formula & system & theory & remark & result \\
\hline
Sb-doped m-Hf$_{0.5}$Zr$_{0.5}$O$_2$ (P21/c), 18.8 cat% Sb, with 4.69% compensating O vacancies & 0 GPa, Hf$_{13}$Zr$_{13}$Sb$_6$O$_{61}$ quasirandom supercell, single configuration & HSE06 & not checked against measurements & theoretical band gap (counting any defect levels) 3.02 eV \\
polar orthorhombic ZrO$_2$ (space group 29) with a cation-site Ti fraction of 12.5% & (001)-oriented film at +2% biaxial strain, single Zr$_{28}$Ti$_4$O$_{64}$ special quasirandom structure & HSE06 on r2SCAN+rVV10 geometries & not checked against measurements; the polar phase is strongly distorted & theoretical band gap (counting any defect levels) 4.78 eV \\
polar orthorhombic (Pca21) Hf0.5Zr0.5O2 with Lu on 6.25% of the cation sites and compensating vacancies on 1.56% of the O sites & (111) film at -2% biaxial strain, one quasi-random Hf15Zr15Lu2O63 cell & r2SCAN & not checked against measurements & theoretical band gap (counting any defect levels) 3.86 eV \\
the 180° domain wall on (31-40) in wurtzite ZnO & an IDB* with a kink every 3½ cells, whose step moves those kinks, at -4% biaxial strain across the polar axis & r2SCAN+rVV10 & not checked against measurements; small changes of the gap are unreliable & theoretical band gap (of a single domain, on the supercell's k-mesh) 1.15 eV; theoretical band gap (with the walls, on the supercell's k-mesh) 1.14 eV; valence band maximum referenced to the monodomain VBM 0.06 eV; conduction band minimum relative to that of a single domain 0.05 eV \\
polar orthorhombic (Pca21) ZrO2 with Ti on 6.25% of the cation sites & (001) film at -3% biaxial strain, one quasi-random Zr30Ti2O64 cell, uniform polarization reversal through the tetragonal structure & HSE06 on r2SCAN+rVV10 geometries & - & theoretical band gap (at the transition state) 4.72 eV \\
Sc-doped layered hexagonal GaN (16.7% of cation sites, layers held flat) & lattice-matched in plane to wurtzite (0001), biaxially strained by +3%, one SQS supercell (Ga$_{40}$Sc$_8$N$_{48}$) & HSE06 on r2SCAN+rVV10 geometries & this method missed its lab check & theoretical band gap (counting any defect levels) 2.87 eV \\
halite-structured AlN with a cation-site Zn occupancy of 6.25% and compensating nitrogen vacancies making up 2.08% of the N sublattice & 0 GPa, Al$_{45}$Zn$_3$N$_{47}$ quasirandom supercell, single configuration & HSE06 on r2SCAN+rVV10 geometries & this method missed its lab check & theoretical band gap (counting any defect levels) 1.81 eV \\
Sc-doped layered hexagonal GaN (8.33% of cation sites, layers held flat) & lattice-matched in plane to wurtzite (0001), biaxially strained by +2%, one SQS supercell (Ga$_{44}$Sc$_4$N$_{48}$) & PBEsol & the same calculation in HSE06 missed its lab check & theoretical band gap (counting any defect levels) 1.66 eV \\
GaN (wurtzite), Sc content 41.7% of cation sites & fully relaxed, one Ga$_{28}$Sc$_{20}$N$_{48}$ SQS, lowest unconstrained polarization switching pathway found for 48 f.u. & HSE06 on r2SCAN+rVV10 geometries & - & theoretical band gap (at the transition state) 3.33 eV \\
wurtzite-structure AlN containing 8.33 at.% magnesium and 8.33 at.% zirconium relative to total cations & (0001)-oriented film at +2% biaxial strain, single Al$_{40}$Mg$_4$Zr$_4$N$_{48}$ special quasirandom structure & HSE06 on r2SCAN+rVV10 geometries & this method missed its lab check & theoretical band gap (counting any defect levels) 3.63 eV \\
polar orthorhombic HfO$_2$ (space group 29) with a cation-site Ce fraction of 6.25% & coherent with the (001) plane of the polar phase at +2% biaxial strain, in its own most stable orientation, one SQS supercell (Hf$_{30}$Ce$_2$O$_{64}$) & r2SCAN+rVV10 & not checked against measurements & theoretical band gap (counting any defect levels) 2.31 eV \\
ZrO$_2$ with the monoclinic P21/c structure and dual cation substitution by Gd (12.5%) and Nb (12.5%) & 0 GPa, Zr$_{24}$Gd$_4$Nb$_4$O$_{64}$ quasirandom supercell, single configuration & HSE06 & not checked against measurements; 4f levels left out & theoretical band gap (counting any defect levels) 4.52 eV \\